Compound, System, Theory, Remark, Result
"the aqueous conversion of [Sc(SO4)(H2O)5]⁺ (pentagonal bipyramidal, singlet, ligand bound by 2 sulfuryl O) to [Sc(SO4)(H2O)6]⁺ (capped trigonal prismatic, singlet, ligand bound by 1 sulfuryl O)", "balanced by liquid water; ligand, in any protonation state: sulfate", PBE0-D3(BJ)/SMD//B3LYP-D4 with no outer waters, not checked against measurements, ΔG°(25 °C) 13.7 kJ mol⁻¹
α-quartz SiO2(10-10) with 7.6 vicinal silanols per nm², "reaction O-H* + SiMe3(NMe2) → O-SiMe3* + HNMe2 (first ligand exchange), A = 1.31 nm² per surface cell", r²SCAN+rVV10, not checked against measurements; other bonds change too, "reaction energy from separated reactants to separated products -0.79 eV; ΔE_rxn from the separated reactants to the adsorbed products, prior to desorption -1.82 eV; energy needed to release the adsorbed product into the gas phase 1.03 eV"